DFT results

- CuBS2 in I-42d, (110) surface, 5.3 Å film: DFT (PBEsol) electron affinity 4.57 eV
- corundum-type In2O3 in R-3c, (0001) surface, 4.8 Å film: PBE+D3 electron affinity 4.47 eV; vs observed: In2O3 (Ia-3): electron affinity 4.45 eV
- (100) ordered Ga₀.₄Al₀.₆Sb surface in C2, slab thickness = 19.4 Å: HSE06@PBE electron affinity 3.91 eV
- (11-20) ordered Sn₀.₂₅Ge₀.₇₅ surface in R3m, H-passivated thin film, t = 4.2 Å: DFT (PBE) electron affinity 3.42 eV
- ordered In₀.₅Ga₀.₅S₀.₅Se₀.₅ in P6₃mc, 2D sheet, 2 layers thick: r2SCAN+D3(BJ) (remark: doubtful) electron affinity 3.80 eV
- Bi₃SbSe₆, 2D sheet: hybrid DFT (HSE06) (remark: doubtful) electron affinity 4.90 eV
- AgCuF4 in P21/c, sheet, 1 layer: PBE+D2 electron affinity 7.25 eV
- Na2HCl in R-3m, (11-20) surface, 5.6 Å film: DFT (PBEsol) electron affinity 1.54 eV
- (11-20) ordered AlP₀.₅As₀.₅ surface in R3m, slab thickness = 17.7 Å: PW91 electron affinity 4.51 eV
- SnSi3 in Pmn21, (100) surface, 10.1 Å film, hydrogen-capped: DFT (r2SCAN) electron affinity 3.55 eV
- (100) MgTaNbO₆ surface in P4₂nm, slab thickness = 4.8 Å: DFT (PBEsol) electron affinity 5.19 eV
- MoS₂, 2D sheet: WC electron affinity 4.25 eV